Simulation summary

PBE0-D3(BJ)//ωB97X-D3(BJ) predicts that the gas-phase dissociative electron attachment e⁻ + SiH2(OEt)2 → SiH2(OEt) + OEt⁻ (remark: not checked against measurements) has a 0 K thermochemical threshold energy of 3.24 eV. CCSD(T)//ωB97X-D3(BJ) gives the gas-phase ion-pair formation e⁻ + SnMe(vinyl) → SnMe⁺ + C2H3⁻ + e⁻ (remark: not checked against measurements) a 0 K thermochemical threshold energy of 8.91 eV. PBE0-D3(BJ)//ωB97X-D3(BJ) predicts that the gas-phase DEA reaction V(O)H + e⁻ → VO⁻ + H (remark: not checked against measurements) has a 0 K thermochemical threshold energy of 1.37 eV. CCSD(T)//ωB97X-D3(BJ) gives the gas-phase dissociative ionization e⁻ + YHEt2 → YEt2⁺ + H + 2 e⁻ (remark: not checked against measurements) a 0 K thermochemical threshold energy of 8.30 eV.